Computed values

hexagonal BiAg3Ca3P2 in P-6, #174 by PBEsol => incompressibility 67 GPa
Nb4AlGeC2 in P-6m2 by r2SCAN => lattice parameter a 3.179 Å, lattice parameter c 13.22 Å, density 7.107 g cm⁻³, mean distance to the closest neighbouring atom 2.343 Å
Cd3SSeTe in Imm2 by PBEsol => density 5.515 g cm⁻³, mean distance to the closest neighbouring atom 2.624 Å, lattice parameter a 4.355 Å, lattice constant b 4.356 Å, lattice parameter c 18.28 Å, mean distance d_avg of the 4 nearest atoms from the Cd site 2.661 Å
rhombohedral InHgAsSe in R3m, #160, +3.38% shear strain between [1-100] and [11-20] by LDA => 589 nm reflectivity 39.17 %, n at 589 nm 3.306, extinction coefficient κ (λ = 589 nm) 1.788, n at 193 nm 1.484, extinction coefficient κ (λ = 193 nm) 2.058
Ca5P8 in C2/m, +2% biaxial strain in the (001) plane by SevenNet-0 (machine-learned potential) => elastic strain energy 4.757 meV per atom, average in-plane stress (tensile positive) 1.628 GPa
orthorhombic GaPtCoU2 in Pmc21, #26 by PBEsol => magnetization M 0.1 Bohr magnetons per atom
monoclinic BiCaSe2Br in C2/m, #12 by r2SCAN => volume 31 Å^3/atom
Pt5ZnSi in P4/mmm by HSE06 => elastic stiffness c44 83.73 GPa, Voigt-Reuss-Hill Poisson ratio ν_VRH 0.344, isotropic aggregate VP 4.427 km/s, S-wave velocity of the polycrystalline material 2.158 km/s, θD from the mean sound velocity 292.1 K
monoclinic C6H14Cl4CoN2 in P21/c, #14 by LDA => largest atomic spin magnetic moment 2.470 μB
MnCo2Fe9 in P4/mmm by HSE06 (remark: doubtful: the cell isn't fully relaxed) => density of electronic states g(E) within roughly 0.4 eV on either side of the Fermi level 0.464 states/eV per atom, spin polarization around the Fermi energy -47.97 %, largest atomic spin magnetic moment 3.741 μB
trigonal AlInSbAs in P3m1, #156 by PBEsol => incompressibility 54 GPa
hexagonal Co6VNb in P-6m2, #187 by HSE06 => calculated Eg 0.0 eV
GeBiSbTe4, sheet, +3.6% biaxial strain in its plane by PBEsol (remark: doubtful) => E_vac − E_CBM 5.3 eV
Hg2ZnSeTe2 in P3m1 by r2SCAN+D3(BJ) => formation enthalpy -0.3 eV per atom
orthorhombic ordered Ta0.5Nb0.5B2 in Pmmm, #47 by HSEsol+SOC (remark: doubtful: it includes the strain energy of another functional's geometry) => ΔE vs. P6/mmm order -0.053 meV per atom
monoclinic CrGeF4 in C2/c, #15 by HSE06 (remark: not the ground state) => electron effective mass m* 1.78 m0
NbMo3Se6Te2 in P3m1 by r2SCAN+D3(BJ) => volume 22 Å^3/atom
orthorhombic Sn2CuTe3 in Immm, #71, +3.6% uniaxial strain along [100] by PET-OMAD-S (machine-learned potential) => elastic strain energy 5.143 meV per atom, uniaxial stress (tension positive) 1.724 GPa
triclinic FeGa2Ag3SeS5 in P1, #1 by r2SCAN => magnetization M 0.4 Bohr magnetons per atom
rhombohedral V3HfO6 in R-3, #148, -2.4% biaxial strain in the (0001) plane by HSE06 => volume 11 Å^3/atom
orthorhombic CoAsS in Pmn21, #31 by vdW-DF-C09 => calculated Eg 0.0 eV; vs expt.: CoAsS (cobaltite, Pca21): band gap 0.5 eV
tetragonal MgAuPd2 in P42/mmc, #131, on the lattice of Pd2AuTl by PBEsol => density of electronic states g(E) within roughly 0.4 eV on either side of the Fermi level 0.327 states/eV per atom
cubic AlMn in Pm-3m, #221, +1.6% biaxial strain in the (001) plane by SevenNet-l3i5 (machine-learned potential) => volume 13 Å^3/atom
cubic TlRhTaLi in F-43m, #216 by r2SCAN => shear modulus (VRH average) 57.45 GPa, Young's modulus (Voigt–Reuss–Hill average) 153.4 GPa, elastic stiffness c11 200.0 GPa, elastic stiffness c12 132.4 GPa, elastic stiffness c44 81.92 GPa